Simulation summary

Formula; Space group; Method; Volume [Å³/atom]
Hf3Si3N8; R3; PET-MAD-S 1.6+D3(BJ) (machine-learned potential); 11.4
ZnCaO₂; R-3m; rigid-ion Morse (force field); 11.3